{"compound": "oxygen vacancy (V_O) close to the interface between amorphous Al2O3 and amorphous In3GaZn2O8", "system": "0.4 Å into the amorphous Al2O3 from interface 1, total charge +1, reaction: H in the O vacancy → the vacancy + H on a nearby anion", "method": "HISS", "remark": "one path at one site in one model; not checked against measurements", "forward reaction barrier [eV]": 2.35, "barrier height for the reverse reaction [eV]": 1.22, "total-energy change from initial to final state [eV]": 1.12}
{"compound": "amorphous Al2O3 surface bearing 7.2 OH groups per nm²", "system": "reaction [C2H5O]* + Ru(tmm)(CO)3 → [C2H5O]Ru(tmm)(CO)2* + CO (Ru(tmm)(CO)3 = tricarbonyl(trimethylenemethane)ruthenium) at a full inhibitor layer of ethanol (bound by EtOH + OH* → C2H5O* + H2O; 5.4 per nm²), cell footprint 1.11 nm²", "method": "r2SCAN+rVV10", "remark": "one patch of a glass that a learned potential made; the slab has a lower form", "reacting Ru-O distance at the transition state [angstrom]": 3.62, "reacting Ru-C distance at the transition state [angstrom]": 3.13}
{"compound": "amorphous indium zinc oxide with an atomic In:Zn ratio of 1:3", "system": "metal atom (of those within 4 Å) whose 1s level changes most at interstitial H (charge +1)", "method": "r2SCAN ΔSCF", "remark": "not checked against measurements; a learned potential made the glass; some sites include a lasting rearrangement of the glass", "1σ spread of the Zn 2p core-level binding-energy shift over 15 sites where that atom is Zn [eV]": 0.32}
{"compound": "wet-etch reaction in which aqueous F⁻ breaks the Si-H bond of a Si(GeH3)2(OH)-H cluster modeling SiGe", "system": "3 extra explicit H2O, [etchant] = 1 M, associative pathway", "method": "PBE0-D3(BJ)/SMD//B3LYP-D4", "remark": "this method missed its lab check; rough, as its top isn't a saddle", "Gibbs free energy of activation ΔG‡ at 25 °C for the greatest climb from the reactants or any previously reached minimum [kJ/mol]": 89.3, "log10 of the pseudo-first-order Eyring rate constant per bond in s⁻¹ at 25 °C and 1 mol/L etchant": -2.8}
{"compound": "a-Si3N4 slab terminated by NH2 (4.3 nm⁻²) and NH (4.3 nm⁻²)", "system": "Ge2H6 adsorbed, cell footprint 1.16 nm²", "method": "r2SCAN+rVV10", "remark": "not checked against measurements; one patch of a glass that a learned potential made; the slab has a lower form", "molecular ΔE_ads (negative for binding) [eV]": -0.50}
{"compound": "gas-phase dissociative electron attachment e⁻ + Se(OH)(OEt) → Se(OH) + OEt⁻", "method": "B2GP-PLYP-D3(BJ)//ωB97X-D3(BJ)", "remark": "not checked against measurements", "thermochemical threshold at 0 K [eV]": 0.82}
{"compound": "the reaction ring-C6* → chain-C6* on Si-terminated CoSi2(111)", "system": "chain-C6: a chain of bare carbon atoms, ring-C6: a ring of bare carbon atoms", "method": "optB88-vdW//rev-vdW-DF2", "remark": "not checked against measurements; the surface itself rearranges", "reaction energy at infinite separation of the adsorbed species [eV]": -1.71}
{"compound": "rutile cell of 8 TiO2 formula units with 2 Ti replaced with Al and 1 O atom removed", "system": "epitaxial (001) film at a biaxial strain of +1%, most stable of the arrangements tested, Cm phase, in the ideal rutile frame with a ≤ b", "method": "r2SCAN+rVV10", "remark": "not checked against measurements", "lattice parameter along the a axis [angstrom]": 4.580, "unit-cell dimension b [angstrom]": 4.580, "unit cell parameter c [angstrom]": 2.936, "volume per formula unit [Å3]": 30.77, "maximum deviation of the cell angles from 90° [°]": 1.7}
{"compound": "the reaction CH3CCHCCH2* → CH2CCHCCH2* + H* on Si-terminated PtSi(011) (axes b < a < c)", "method": "harmonic transition-state theory on optB88-vdW//rev-vdW-DF2", "remark": "the same calculation in rev-vdW-DF2 missed its lab check on barriers", "200 °C forward rate constant, log10(k/s⁻¹)": -3.4, "300 °C forward rate constant, log10(k/s⁻¹)": -0.6, "400 °C forward rate constant, log10(k/s⁻¹)": 1.4, "lg(k_rev/s⁻¹) at 300 °C, site-normalised, unit coverages": 4.3}
{"compound": "polar orthorhombic (Pca21) Hf0.5Zr0.5O2 with La on 12.5% of the cation sites and Nb on 12.5% of the cation sites", "system": "stress-free, one quasi-random Hf12Zr12La4Nb4O64 cell, uniform polarization reversal through the tetragonal structure", "method": "DFT-LDA", "remark": "the same calculation in r2SCAN+rVV10 missed its lab check; real films switch at far lower fields", "forward intrinsic coercive field (maximum-slope estimate from the switching path) [MV/cm]": 6.5, "intrinsic coercive field from the maximum slope of the switching path, backward [MV/cm]": 6.5}
{"compound": "amorphous phase of In-Ga-Zn-O with 1:4:1 cation stoichiometry", "system": "Ga atom (neighbours O at 1.93, 1.96, 1.98 and 2.04 Å; nearest metal Ga at 2.81 Å; 1.82 Å from the defect) with the most spin in its sphere at an O vacancy (charge +1; the missing O was bonded to 1 In, 2 Ga and 1 Zn; nearest metals Ga at 1.8 Å, In at 2.3 Å, Zn at 2.7 Å, Ga at 2.8 Å and Zn at 3.2 Å)", "method": "LAK on r2SCAN geometries", "remark": "not checked against measurements; a learned potential made the glass; the isotropic part lacks core polarization; this form is never the stable one in HSE06", "A_iso(⁶⁹Ga) [MHz]": 1852, "gallium-69 principal hyperfine value of least magnitude [MHz]": 1789, "⁶⁹Ga hyperfine tensor eigenvalue of second-largest magnitude [MHz]": 1790, "⁶⁹Ga hyperfine coupling Azz (largest-magnitude principal value) [MHz]": 1978}
{"compound": "single Ti atom on S-deficient freestanding monolayer 1H-WS2, two neighbouring S atoms removed from the top surface", "system": "relaxed adsorption geometry, approach from above, periodic sheet of 79 atoms", "method": "r2SCAN+rVV10", "absolute HOMO level on the vacuum scale, atom side [eV]": -5.42, "E_LUMO vs. vacuum level on the side with the atom [eV]": -4.33}
{"compound": "exchange reaction CuCl(g) + SiH2I2(g) → CuI(g) + SiH2ClI(g)", "method": "PW6B95-D3(BJ)//ωB97X-D3(BJ)", "remark": "not checked against measurements", "H(TS) − H(separated reactants) at 298 K on the singlet (S = 0) surface [kJ/mol]": -46.0}
{"compound": "reactant complex of the gas-phase oxidative addition MoCp(CO)(NO) + SiH2Cl2 → MoH(SiHCl2)Cp(CO)(NO)", "system": "in the singlet electronic state", "method": "r2SCAN-D4//ωB97X-D3(BJ) (ωB97X-V for some structures)", "remark": "not checked against measurements", "relative enthalpy ΔH at 298 K (isolated reactants taken as zero) [kJ/mol]": -88.2}
{"compound": "breaking of the Si-O bond in a cluster model of SiO2, SiF3-OSi(OH)2F, on reaction with HF2⁻ in the aqueous phase", "system": "3 extra explicit H2O, [etchant] = 1 M, associative pathway", "method": "r2SCAN-D4/SMD//B3LYP-D4", "remark": "this method missed its lab check", "Gibbs free energy of activation ΔG‡ at 25 °C for the greatest climb from the reactants or any previously reached minimum [kJ/mol]": 22.7, "log10 of the pseudo-first-order Eyring rate constant per bond in s⁻¹ at 25 °C and 1 mol/L etchant": 8.8}
{"compound": "bare Ge(100), with buckled dimers (p(2×2)) versus amorphous SiO2 with 4.1 OH per nm²", "system": "initial uptake of SiHCl3 with no inhibitor, precursor at 10 Pa", "method": "transition-state theory on r2SCAN+rVV10 (no better than guessing on published processes)", "remark": "this method missed its lab check on sticking probabilities; first steps on ideal surfaces, not a film's selectivity; one patch of a glass that a learned potential made; the limits are for a further step that takes 1 s or no time; the slab has a lower form; this approach missed its lab check on selectivity", "decadic logarithm of the rate of uptake on adsorbate-free Ge normalised to that on SiO2 (lower bound, 500 °C)": 1.0, "decadic logarithm of the rate of uptake on adsorbate-free Ge normalised to that on SiO2 (lower bound, 600 °C)": -0.3, "upper limit on the base-10 logarithm of the ratio of precursor uptake rates on bare germanium versus SiO2 at 500 °C": 2.7, "upper limit on the base-10 logarithm of the ratio of precursor uptake rates on bare germanium versus SiO2 at 600 °C": 2.6}
{"compound": "Ca2In", "space_group": "Pnma", "system": "r2SCAN structure, axes b < a < c", "method": "hybrid DFT (HSE06)", "vF (Fermi-surface average) [×10⁵ m/s]": 3.99}
{"compound": "the gas-phase reaction Se(vinyl)Cl → SeCl + vinyl", "method": "a collision-limit estimate on CCSD(T)//PBE0-D3(BJ)", "remark": "not checked against measurements", "upper-limit estimate of log10(k∞ / s⁻¹) at T = 200 °C": -14.7, "upper-limit estimate of log10(k∞ / s⁻¹) at T = 300 °C": -9.0, "upper-limit estimate of log10(k∞ / s⁻¹) at T = 400 °C": -5.0}
{"compound": "Nb3Al", "space_group": "Pm-3n", "system": "jump of one host Nb atom into a neighboring Nb vacancy, 3.18 Å jump with fractional vector -0.25, 0.5, -0.25", "method": "DFT (PBEsol)", "remark": "not checked against measurements; the lattice has imaginary phonons in one or more functionals", "activation barrier for the jump [eV]": 1.34}
{"compound": "gaseous TaH", "system": "name: tantalum monohydride", "method": "ωB97M-V//ωB97X-D3(BJ)", "remark": "a ground state's spin is unsure", "E(cation, optimized) − E(cation, neutral geometry) [eV]": 0.00, "energy change of the anion on relaxation from the neutral geometry [eV]": -0.03}
{"compound": "an isolated pair of neutral Ni and Cd atoms", "system": "lowest electronic state found, spin-unrestricted", "method": "scalar-relativistic ωB97M-V", "remark": "unlike r2SCAN's", "N↑ − N↓ at 0.3 Å separation": 2, "N↑ − N↓ at 1.8 Å separation": 2}
{"compound": "rutile SnO2", "system": "gallium at the tin position, minimum-energy configuration at every charge state", "method": "hybrid DFT (HSE06)", "remark": "not checked against measurements", "E(+/0) - E_VBM [eV]": 0.37, "rate of change with pressure of ET − EV for the (+1/0) level [meV/GPa]": -9, "linear pressure coefficient of E_CBM − ε(+1/0) [meV/GPa]": 64}
{"compound": "Ia-3 phase of In2O3 in which lutetium substitutes for 6.25% of the indium atoms (1.9×10²¹ dopants per cm³)", "system": "uncharged dopants in a regular array, each next to 6 oxygen atoms, r2SCAN lattice as before doping, point symmetry 2 at the dopant, SOC ignored", "method": "TASK on r2SCAN geometries", "remark": "not checked against measurements; another form is close in energy, and other methods may prefer it", "folding-corrected conduction band slope dE/dk relative to the undoped band's, at the energy one electron per dopant would fill up to": 0.99, "spectral weight retained by the unfolded CB at the energy that one electron per dopant would fill it to [%]": 96, "site-projected CB weight on Lu (at the filling level for 1 electron/dopant) [%]": 1.2, "contribution of the replaced host atom to the conduction band before doping, at the Fermi level for one electron per dopant [%]": 3.3}
{"compound": "TaCl5/α-quartz SiO2(0001), geminal silanol density 9.7 nm⁻²", "system": "molecular adsorption, coverage 0.70 nm⁻²", "method": "r2SCAN+rVV10", "length of the shortest adsorbate-to-surface Ta-O bond [angstrom]": 2.28, "closest H···Cl hydrogen-bonding contact, surface O-H as donor [angstrom]": 2.17, "largest change in Ta-Cl bond length on adsorption [angstrom]": 0.076}
{"compound": "pristine W(110)", "system": "ordered monolayer of the thiol C6H6S (R-SH → RS* + ½ H2, R = phenyl), 4.72 × 10¹⁴ molecules/cm², 2 per cell", "method": "rev-vdW-DF2", "average number of bonds to the surface [per molecule]": 3, "mean S_ads–W_surf bond length [angstrom]": 2.45}
{"compound": "gaseous GeMe3(CH2Ph)", "system": "name: (benzyl)trimethylgermane", "method": "ωB97M-V//ωB97X-D3(BJ)", "remark": "not checked against measurements", "vertical IE [eV]": 8.24, "adiabatic IP [eV]": 7.76}
{"compound": "F-terminated m-HfO2(-111) (18.3 F nm⁻²)", "system": "reaction Hf* + 4 F* + 3 Hacac(g) → Hf vacancy + HfF(acac)3(g) + 3 HF(g) at a top Hf atom (originally bonded to already come out onto the surface, 6.3 Å from its site, and has 6 F), with surface reconstruction, 1.31 nm² surface cell", "method": "ωB97M-V//r2SCAN+rVV10", "remark": "r2SCAN+rVV10 missed its lab check on which materials etch; the surface has many rebuilt forms, and lower ones may exist; the surface is metastable, as it has a lower form", "overall reaction energy per atom removed [eV]": 2.39}
{"compound": "gas-phase reaction Al(iPr-amd)Cl2 → Al(CH3)Cl2 + CH3CH(CH3)NC(CH3)NCHCH3", "system": "iPr-amd: N,N'-diisopropylacetamidinate", "method": "r2SCAN+rVV10//PBE0-D3(BJ)", "remark": "not checked against measurements", "heat of reaction, ΔH, at 298 K [kJ/mol]": 292.2}
{"compound": "the reaction OSiO* → SiO* + O* on Al/Ni-terminated NiAl(110)", "method": "r2SCAN+rVV10//rev-vdW-DF2", "remark": "not checked against measurements", "reaction energy at infinite separation of the adsorbed species [eV]": 0.73}
{"compound": "Si", "space_group": "Fd-3m", "system": "pure-edge Lomer dislocation with b = a/2⟨110⟩, Burgers vector 1/2⟨110⟩, line along ⟨110⟩, glide plane (001), core structure: 5/7 ring, dipole array with cores 19 Å apart", "method": "HSE06 on r2SCAN geometries", "remark": "this method missed its lab check; the crystal between the cell's cores is strongly sheared", "highest occupied level relative to the bulk VBM (bulk band gap 1.15 eV) [eV]": 0.23, "lowest unoccupied level relative to the bulk VBM (bulk band gap 1.15 eV) [eV]": 0.93}
{"compound": "amorphous In-Ga-Zn oxide (In:Ga:Zn = 2:1:1)", "system": "O vacancy (charge +1; the missing O was bonded to 3 In and 1 Zn; nearest metals In at 2.1 Å, Zn at 2.2 Å, In at 2.2 Å, In at 2.6 Å and Ga at 3.3 Å)", "method": "DFT (r2SCAN)", "remark": "not checked against measurements; a learned potential made the glass; it may ionize in a larger cell; this form is never the stable one in HSE06", "rms width of the whole ESR spectrum from In, Ga and H hyperfine coupling [mT]": 214.7, "second-moment width √M2 of the full In, Ga and H ESR hyperfine envelope omitting the nucleus with the largest share of M2 [mT]": 143.3, "fractional spin participation ratio in a supercell of approximately 170 atoms": 0.117}
{"compound": "Pt(111) whose terrace holds 3.7 F atoms per nm²", "system": "etch step *PtF2 + *F → PtF3(g) (the Pt is an adatom, and takes F from the terrace), simulation cell with a 1.07 nm² cross-section parallel to the surface", "method": "r2SCAN+rVV10", "remark": "not checked against measurements; its electronic state is in doubt; the open-shell product is less sure", "Ea,overall (largest rise from any state to a later one, incl. desorption) [eV]": 3.68}